First-principles data

an antiparallel bilayer of GaSe-type AlSe on HfSe2 in AbC AccA stacking, sites lettered from the bottom, anions in capitals, strained to a common lattice
functional: optB86b-vdW
remark: not checked against measurements; sensitive to the choice of valence shells
interlayer spacing between the facing atomic planes: 3.156 Å

AbC AcB-stacked HfSSe on HfS2, with HfSSe ordered Se-Hf-S from the bottom, sites lettered from the bottom, anions in capitals, strained to a common lattice
functional: r2SCAN+rVV10
remark: not checked against measurements
interlayer spacing between the facing atomic planes: 3.147 Å
electrostatic potential step (vacuum above minus below): 76.9 mV
interlayer shear mode of rigid layers: 13.2 cm-1
interlayer breathing mode of rigid layers: 29.6 cm-1
electron transfer from the lower layer to the upper: -1.16 ×10¹² cm⁻²

rhombohedrally stacked bilayer WSi2N4 (AbBcBbA–BcCaCcB), at +2% biaxial strain, sites lettered from the bottom, anions in capitals
functional: r2SCAN+rVV10
remark: not checked against measurements
interlayer spacing between the facing atomic planes: 2.989 Å
electrostatic potential step (vacuum above minus below): 165.2 mV
interlayer shear mode of rigid layers: 16.5 cm-1
interlayer breathing mode of rigid layers: 28.6 cm-1
mean electrostatic potential at the upper layer's atoms minus the lower's: 161.2 mV
electron transfer from the lower layer to the upper: -3.38 ×10¹² cm⁻²

AbC AcB-stacked PtSSe on ZrS2, with PtSSe ordered Se-Pt-S from the bottom, sites lettered from the bottom, anions in capitals, strained to a common lattice
functional: rev-vdW-DF2
remark: not checked against measurements; sensitive to the choice of valence shells
interlayer spacing between the facing atomic planes: 2.989 Å

a bilayer of GaSe-type Ga2SSe (Se-Ga-Ga-S from the bottom) on PtSe2 in AbC AccA stacking, sites lettered from the bottom, anions in capitals, strained to a common lattice
functional: rev-vdW-DF2
remark: not checked against measurements; sensitive to the choice of valence shells
interlayer spacing between the facing atomic planes: 3.072 Å

AbC-AbC-stacked parallel MgCl2 bilayer, sites lettered from the bottom, anions in capitals
functional: rev-vdW-DF2
remark: not checked against measurements
interlayer spacing between the facing atomic planes: 3.087 Å
interlayer shear mode of rigid layers: 20.0 cm-1
interlayer breathing mode of rigid layers: 42.7 cm-1

bilayer In2S3 in the α-In2Se3 structure with oppositely polarized layers (tetrahedral sides inward, AcBbA BcCaB stacking), at +4% biaxial strain, sites lettered from the bottom, anions in capitals
functional: r2SCAN+rVV10
remark: not checked against measurements
interlayer spacing between the facing atomic planes: 2.931 Å
electrostatic potential step (vacuum above minus below): 67.9 mV
interlayer shear mode of rigid layers: 17.4 cm-1
interlayer breathing mode of rigid layers: 26.5 cm-1
mean electrostatic potential at the upper layer's atoms minus the lower's: 66.6 mV
electron transfer from the lower layer to the upper: -0.84 ×10¹² cm⁻²

parallel (P) GaSe-type AlS on HfS2, stacked AbC AbbA from bottom to top, sites lettered from the bottom, anions in capitals, strained to a common lattice
functional: r2SCAN+rVV10
remark: not checked against measurements
interlayer spacing between the facing atomic planes: 3.108 Å
electrostatic potential step (vacuum above minus below): 74.9 mV
interlayer shear mode of rigid layers: 19.1 cm-1
interlayer breathing mode of rigid layers: 36.7 cm-1
electron transfer from the lower layer to the upper: -1.77 ×10¹² cm⁻²